Calculated properties

r²SCAN+rVV10 gives C$_9$H$_{12}$Cl$_2$N$_4$ (P$\bar{1}$) an E$_{form}$ of -0.17 eV per atom.
DFT-r2SCAN predicts that Y2TaNbGe2 (P-4m2) has an E$_{form}$ of -0.73 eV per atom.
DFT-r2SCAN predicts that Ba$_2$Cu$_3$AlGe$_4$ (barium copper aluminum germanide) (P$\bar{4}$m2) has an E$_{form}$ of -0.37 eV per atom.
DFT-r2SCAN gives intermetallic LaAuAl$_4$ (Cmcm) an E$_{form}$ of -0.51 eV per atom.